Computed values

compound & symmetry & case & theory & energy of sulfur adsorption with the regularized-restored SCAN (r²SCAN) functional [eV] \\
\hline
Ag14As & C2/m & (001) surface, slab: large & r2SCAN & -0.15 \\